Computed values

| formula | symmetry | method | enthalpy of formation [eV atom⁻¹] |
|---|---|---|---|
| (SeCl3)(SO3Cl) | R-3 | r²SCAN+D4 | -0.7 |
| brannerite-type copper metavanadate | C2/m | DFT (r2SCAN) | -2.1 |